Formula  Space group  System  Theory  Remark  ⟨d(N–O)⟩ over 2 O neighbors of the defect N [Å]
monoclinic IGZO  P2/m  Nᵢ defect, Ga and Zn ordered in rows, charge +3, C1 symmetry  PBEsol at r2SCAN's lattice  further local modes may be missing  1.270